Q: What does HSE06 give for the (001) surface of PtCuZn3 (space group C2/c) (8.7 Å film) (remark: doubtful: it includes the strain energy of another functional's geometry)?
A: The surface energy γ is 1.05 J/m2.